First-principles data

| Compound | Space group | Functional | Density of states within about 0.2 eV of the Fermi energy [states/eV per atom] |
|---|---|---|---|
| In2 La1 Ni4 Y1 | P-6m2 | r2SCAN+rVV10+SOC | 0.573 |
| As2 Ga2 Nb1 Ti1 | P4mm | TPSS | 0.494 |